Within PBEsol, dolomite (CaMgC2O6) ((0001) plane strained biaxially by -2.4%) is found to have a strain normal to the (0001) plane of 2.806 %.

PdNi (P-3m1) (-1% biaxial strain in the (0001) plane) was studied in PBEsol, where its strain normal to the (0001) plane equals 1.028 %.

SnSi3O8 (P3) (+1.5% biaxial strain in the (0001) plane) was studied in PBEsol, where its strain normal to the (0001) plane equals -0.438 %.

Within PBE, In1 N3 Sc1 Y1 (P-3m1) ((0001) plane strained biaxially by +2%) is found to have a strain normal to the (0001) plane of -0.982 %.

Al3 O6 V1 (R3) ((0001) plane strained biaxially by -1%) was studied in PBE, where its strain normal to the (0001) plane equals 0.648 %.

Within PBE+D3(BJ), Bi2 S1 Te2 (R-3m) ((0001) plane strained biaxially by +0.8%) is found to have a strain normal to the (0001) plane of -0.952 %.

ordered Ge0.9Si0.1 (R3m) ((0001) plane strained biaxially by -1.2%) was studied in PBEsol, where its strain normal to the (0001) plane equals 0.455 %.

Within PBE, rubidium nickel chloride (P63/mmc) ((0001) plane strained biaxially by -2.25%) is found to have a strain normal to the (0001) plane of 0.640 %.

WMo2ReS8 (P3m1) (-1% biaxial strain in the (0001) plane) was studied in PBE+D3(BJ), where its strain normal to the (0001) plane equals 0.573 %.

Within PBE, R8 germanium ((0001) plane strained biaxially by +1.6%) is found to have a strain normal to the (0001) plane of -0.973 %.

Cd4 Hg2 Se1 Te5 (P3m1) ((0001) plane strained biaxially by -2.4%) was studied in PBEsol, where its strain normal to the (0001) plane equals 2.066 %.

ordered Sn0.125Ge0.25Si0.625 (P3m1) ((0001) plane strained biaxially by +1.6%) was studied in r²SCAN, where its strain normal to the (0001) plane equals -0.559 %.

Within r²SCAN, Ge5Si3 (P3m1) (+2.4% biaxial strain in the (0001) plane) is found to have a strain normal to the (0001) plane of -0.652 %.

Within PBE, InSc2N3 (P-3m1) (+0.8% biaxial strain in the (0001) plane) is found to have a strain normal to the (0001) plane of -0.391 %.

Within PBE, Mo3 N4 Ti1 (P-6m2) ((0001) plane strained biaxially by +1.5%) is found to have a strain normal to the (0001) plane of -0.798 %.

kochkarite (PbBi4Te7) ((0001) plane strained biaxially by +0.75%) was studied in PBE+D3(BJ), where its strain normal to the (0001) plane equals -0.813 %.

Within PBEsol, hcp titanium ((0001) plane strained biaxially by +2.4%) is found to have a strain normal to the (0001) plane of -1.850 %.

Within rev-vdW-DF2, Ge1 O4 Zn3 (R3m) ((0001) plane strained biaxially by -1%) is found to have a strain normal to the (0001) plane of 0.827 %.

ordered Sc0.5Ga0.5N (R-3m) ((0001) plane strained biaxially by -1%) was studied in PBEsol, where its strain normal to the (0001) plane equals 0.487 %.

Within PBEsol, ordered Sc0.4In0.4Al0.2N (R3m) ((0001) plane strained biaxially by -1.2%) is found to have a strain normal to the (0001) plane of 0.576 %.

Within PBE+D3(BJ), Ga4TeSe2S (P3m1) (+1.5% biaxial strain in the (0001) plane) is found to have a strain normal to the (0001) plane of -1.083 %.

Within PBE, alpha-quartz silica ((0001) plane strained biaxially by -1%) is found to have a strain normal to the (0001) plane of 0.177 %.

Br5 Cd2 Cl1 Fe1 (P3m1) ((0001) plane strained biaxially by -0.75%) was studied in rVV10, where its strain normal to the (0001) plane equals 0.683 %.

ScZnAlO4 (R3m) (-3% biaxial strain in the (0001) plane) was studied in PBEsol, where its strain normal to the (0001) plane equals 2.540 %.